Simulation summary

compound & space group & case & method & DOS within ~0.4 eV of E$_F$ [states/eV per atom] \\
\hline
beta-WP$_2$ & - & strontium replacing tungsten, 1-in-12 replacement & r²SCAN+SOC & 0.245 \\
Co2AuS4 & I41/amd & neutral Co vacancy, 28-atom cell & r²SCAN & 0.504 \\